formula  space group  case  method  result
YCo4B(0001)  P6/mmm  top layer YCo2, then 3 Co and, on the other side, top layer 3 Co, then YB2  DFT (r2SCAN)  average surface energy of the two slab faces 2.16 J/m2; mean surface stress (fxx + fyy)/2 (tension positive) 0.6 N/m
LaVGe3  P63/mmc  (10-11) surface, ending in 2 Ge over V and, on the other side, ending in Ge over La  DFT (r2SCAN)  average surface energy of the two slab faces 1.30 J/m2; mean surface stress (fxx + fyy)/2 (tension positive) 1.1 N/m
ZrPtZn5  P4/mmm  (001) surface, ending in 2 Zn over Pt and, on the other side, ending in ZrZn over 2 Zn  DFT (r2SCAN)  average surface energy of the two slab faces 1.43 J/m2; mean surface stress (fxx + fyy)/2 (tension positive) 0.9 N/m
CuHg2InS4(100)  Pmn21  top layer CuInS2, then S and, on the other side, top layer S, then 2 Hg  DFT (r2SCAN)  average surface energy of the two slab faces 0.34 J/m2; mean surface stress (fxx + fyy)/2 (tension positive) 0.0 N/m
Sc6IrTe2(11-20)  P-62m  top layer Sc, then 2 Sc and, on the other side, top layer 2 Sc, then IrTe2  DFT (r2SCAN)  average surface energy of the two slab faces 0.91 J/m2; mean surface stress (fxx + fyy)/2 (tension positive) 0.5 N/m
Cr2Al  I4/mmm  (001) surface, ending in Cr over Cr and, on the other side, ending in Al over Cr  DFT (r2SCAN)  average surface energy of the two slab faces 1.96 J/m2; mean surface stress (fxx + fyy)/2 (tension positive) 0.9 N/m
SrPd2Cu3(10-11)  P6/mmm  top layer Cu, then Pd and, on the other side, top layer Pd, then SrCu2  DFT (r2SCAN)  average surface energy of the two slab faces 1.34 J/m2; mean surface stress (fxx + fyy)/2 (tension positive) 1.0 N/m
Ca2HfSnN4(10-1)  P2/m  top layer N, then CaSn and, on the other side, top layer CaHfN2, then N  DFT (r2SCAN)  average surface energy of the two slab faces 0.93 J/m2; energy of occupied surface states above the valence band maximum 0.32 eV; mean surface stress (fxx + fyy)/2 (tension positive) 2.5 N/m
BaMg6Ag4(10-10)  P-6m2  top layer half a plane of Ba, then 2 Mg and, on the other side, top layer half a plane of Ba, then Mg  DFT (r2SCAN)  average surface energy of the two slab faces 0.76 J/m2; mean surface stress (fxx + fyy)/2 (tension positive) 0.7 N/m
SrAl2H2(10-11)  P-3m1  top layer H, then H and, on the other side, top layer Al, then Sr  DFT (r2SCAN)  average surface energy of the two slab faces 0.85 J/m2; mean surface stress (fxx + fyy)/2 (tension positive) 0.7 N/m
CoP3 skutterudite(110)  -  top layer P, then 2 P and, on the other side, top layer 2 P, then Co2P2  DFT (r2SCAN)  average surface energy of the two slab faces 1.69 J/m2; mean surface stress (fxx + fyy)/2 (tension positive) -0.6 N/m
Sr2GaSi3(111)  Pmm2  top layer 2 Si, then 2 Sr and, on the other side, top layer GaSi, then 2 Sr  DFT (r2SCAN)  average surface energy of the two slab faces 0.55 J/m2; mean surface stress (fxx + fyy)/2 (tension positive) 1.0 N/m